First-principles data

crystal	symmetry	system	theory	remark	result
amorphous Si3N4, surface groups: 4.3 NH2/nm² + 4.3 NH/nm²	-	inhibitor layer of 1-octanethiol (bound by OctSH + NH2* → C8H17S* + NH3), in-plane cell area 1.16 nm²	rev-vdW-DF2//r2SCAN+rVV10	r2SCAN+rVV10 missed its lab check on layers' densities and losses; one patch of a glass that a learned potential made; the slab has a lower form; this layer may not form	differential reaction energy per molecule between coverages of 0 and 0.9 nm⁻² -0.70 eV; differential reaction energy per molecule between coverages of 0.9 and 1.7 nm⁻² -0.63 eV; differential reaction energy per molecule between coverages of 1.7 and 2.6 nm⁻² -0.36 eV; differential reaction energy per molecule between coverages of 2.6 and 3.4 nm⁻² -0.37 eV; differential reaction energy per molecule between coverages of 3.4 and 4.3 nm⁻² 0.11 eV
aqueous oxidation of the Si-C bond of Si(OH)3-CH2SiH3 (a cluster model of SiC or SiCO) by H2O2 with F⁻	-	+3 explicit H2O, [preassociated etchant] = 1 M, stepwise oxidation	ωB97M-V/SMD//B3LYP-D4	this method missed its lab check	ΔE_elec of the reactant complex vs. separated reactants -55.7 kJ/mol; electronic energy of the first transition structure (Si–O formation accompanied by H transfer) measured from the reactants at infinite separation 14.3 kJ/mol; electronic energy ΔE of the addition intermediate referenced to the free reactants 9.1 kJ/mol; electronic energy of the second transition state relative to the separated reactants (C-O forms, Si-C breaks, O-O breaks and H transfer) 95.0 kJ/mol; E_elec(PC) rel. to isolated reactants -370.2 kJ/mol
LaCuAl3	I4mm	r2SCAN structure	DFT-r2SCAN	-	(ρ₀λ)_a, constant mean free path 18.8 ×10⁻¹⁶ Ω m²; ρλ along the c axis at constant λ 23.5 ×10⁻¹⁶ Ω m²; ratio λ/⟨σ⟩ of mean free path to direction-averaged conductivity (constant λ) 20.2 ×10⁻¹⁶ Ω m²
bare W(110)	-	reaction SiMe2(nOct)(NMe2) → SiMe2(nOct)* + NMe2* (SiMe2(nOct)(NMe2) = (dimethylamino)dimethyl(octyl)silane), 1.48 nm² cell, gas at 10 Pa	transition-state theory on optB88-vdW//r2SCAN+rVV10	r2SCAN+rVV10 missed its lab check on sticking probabilities; a lower path may exist; crowded by its periodic images; with estimated vibrations	log10 of the site-normalised net rate (s⁻¹) at 150 °C, parallel reactions not considered 1.5; log10 of the site-normalised net rate (s⁻¹) at 250 °C, parallel reactions not considered 3.4; log10 of the site-normalised net rate (s⁻¹) at 350 °C, parallel reactions not considered 4.0; log10 of the site-normalised net rate (s⁻¹) at 450 °C, parallel reactions not considered 2.5